DFT results

Q: What does HSEsol give for trigonal SrAu2AgZn2 (P-3m1, no. 164)?
A: The electronic density of states near the Fermi level (within about 0.2 eV) is 0.365 states/eV per atom.

Q: What does TASK give for orthorhombic Mg2Pd2Al (Immm, no. 71) (+1.5% strain applied along the [001] axis)?
A: The electronic density of states near the Fermi level (within about 0.2 eV) is 0.341 states/eV per atom.

Q: What does OFR2 give for Ru2Si3 (P-3m1)?
A: The electronic density of states near the Fermi level (within about 0.2 eV) is 0.525 states/eV per atom.

Task: estimate the MS-PBEl result for tetragonal Ti2RhNi (P4/mmm, no. 123).
Answer: electronic density of states near the Fermi level (within about 0.2 eV) 1.058 states/eV per atom and Fermi-surface average of vF 2.723 10⁵ m/s

Task: estimate the HSE result for hexagonal V2NAs (P63/mmc, no. 194).
Answer: electronic density of states near the Fermi level (within about 0.2 eV) 0.573 states/eV per atom

Task: estimate the LDA result for hexagonal CrCo2 (P63/mmc, no. 194).
Answer: electronic density of states near the Fermi level (within about 0.2 eV) 1.057 states/eV per atom, shear modulus (VRH average) 147.5 GPa, VRH Young's modulus 380.8 GPa, C11 515.9 GPa, C12 230.1 GPa and C13 159.8 GPa

Task: estimate the LDA result for ZrB (Cmcm).
Answer: electronic density of states near the Fermi level (within about 0.2 eV) 0.724 states/eV per atom and Fermi-surface average of vF 3.841 10⁵ m/s

Task: estimate the r²SCAN result for tetragonal HgCu4 (I4/m, no. 87) (+1% strain applied along the [110] axis).
Answer: electronic density of states near the Fermi level (within about 0.2 eV) 0.273 states/eV per atom, strain energy per atom 0.272 meV/atom and uniaxial stress σ (positive in tension) 0.736 GPa

Task: estimate the optB88-vdW result for orthorhombic Ag3P (Pmmn, no. 59).
Answer: electronic density of states near the Fermi level (within about 0.2 eV) 0.218 states/eV per atom

Q: What does r²SCAN give for monoclinic IrAgCu3 (Cm, no. 8) ((001) in-plane biaxial strain of +2.4%)?
A: The electronic density of states near the Fermi level (within about 0.2 eV) is 0.548 states/eV per atom, the strain energy per atom is 16.15 meV/atom and the average in-plane normal stress (+ tensile, − compressive) is 7.488 GPa.

Q: What does GGA-PBEsol give for FeSi2 (P4/mmm) (-2.4% biaxial strain in the (001) plane, other dimensions held)?
A: The electronic density of states near the Fermi level (within about 0.2 eV) is 0.361 states/eV per atom, the Fermi-surface average of vF is 2.797 10⁵ m/s, the strain energy per atom is 21.17 meV/atom and the average in-plane normal stress (+ tensile, − compressive) is -12.18 GPa.

Q: What does HSE give for trigonal Tl2SnSTe2 (P3m1, no. 156)?
A: The electronic density of states near the Fermi level (within about 0.2 eV) is 0.492 states/eV per atom, the shear modulus (VRH average) is 4.60 GPa, the VRH Young's modulus is 12.81 GPa, the C11 is 41.67 GPa, the C12 is 30.22 GPa and the C13 is 15.65 GPa.

Q: What does r²SCAN give for hexagonal Hf2SiO (P63/mmc, no. 194) (+1.5% (0001) biaxial strain, out-of-plane dimension fixed)?
A: The electronic density of states near the Fermi level (within about 0.2 eV) is 0.287 states/eV per atom, the strain energy per atom is 7.414 meV/atom and the average in-plane normal stress (+ tensile, − compressive) is 5.272 GPa.

Task: estimate the HSE result for cubic ScHfRuPt (F-43m, no. 216) (keeping the ScHfRuCo lattice).
Answer: electronic density of states near the Fermi level (within about 0.2 eV) 0.548 states/eV per atom and Fermi-surface average of vF 5.456 10⁵ m/s

Q: What does BEEF-vdW give for trigonal Ge3SSeTe4 (P3m1, no. 156) (keeping the Hf3SSeTe4 lattice)?
A: The electronic density of states near the Fermi level (within about 0.2 eV) is 0.633 states/eV per atom.

Q: What does GGA-PBEsol give for LiTlMoF6 (P312)?
A: The electronic density of states near the Fermi level (within about 0.2 eV) is 0.801 states/eV per atom, the electron spin polarization in an energy window around EF is 100 %, the shear modulus (VRH average) is 7.87 GPa, the VRH Young's modulus is 21.57 GPa, the C11 is 39.60 GPa and the C12 is 27.20 GPa.

Task: estimate the rev-vdW-DF2 result for rhombohedral Ti3Ru4Cu (R-3m, no. 166).
Answer: electronic density of states near the Fermi level (within about 0.2 eV) 0.698 states/eV per atom

Task: estimate the HSE result for tetragonal TaRh (P4/mmm, no. 123) (keeping the VRh lattice).
Answer: electronic density of states near the Fermi level (within about 0.2 eV) 0.513 states/eV per atom and Fermi-surface average of vF 8.841 10⁵ m/s

Task: estimate the r²SCAN+SOC result for cubic Rh2CuGa (Fm-3m, no. 225).
Answer: electronic density of states near the Fermi level (within about 0.2 eV) 0.930 states/eV per atom and Fermi-surface average of vF 3.661 10⁵ m/s

Q: What does LDA give for tetragonal CuAuSn (I4/mmm, no. 139) ((001) in-plane biaxial strain of +1.5%)?
A: The electronic density of states near the Fermi level (within about 0.2 eV) is 0.290 states/eV per atom and the average in-plane normal stress (+ tensile, − compressive) is 1.504 GPa.

Task: estimate the r²SCAN result for AlBNP (Pmm2) (+2.4% uniaxial strain along [001], other dimensions held).
Answer: electronic density of states near the Fermi level (within about 0.2 eV) 0.168 states/eV per atom, Fermi-surface average of vF 8.287 10⁵ m/s, Drude plasma energy ħω_p averaged over directions 5.551 eV, ⟨ρλ⟩ (orientational average) 14.97 10⁻¹⁶ Ω m², strain energy per atom 5.582 meV/atom and uniaxial stress σ (positive in tension) 6.438 GPa

Q: What does GGA-PBEsol give for cubic Co3NiRu4 (Im-3m, no. 229)?
A: The electronic density of states near the Fermi level (within about 0.2 eV) is 1.677 states/eV per atom, the electron spin polarization in an energy window around EF is -51.65 % and the maximum site-projected spin moment is 1.312 μ_B.

Q: What does PBEsol+SOC give for tetragonal ScMnAsO (P4/nmm, no. 129) ((001) in-plane biaxial strain of -0.5%)?
A: The electronic density of states near the Fermi level (within about 0.2 eV) is 0.474 states/eV per atom, the maximum site-projected spin moment is 1.931 μ_B and the largest orbital moment magnitude on any atom is 0.031 μ_B.

Task: estimate the LDA result for cubic MgPdTe (F-43m, no. 216).
Answer: electronic density of states near the Fermi level (within about 0.2 eV) 0.088 states/eV per atom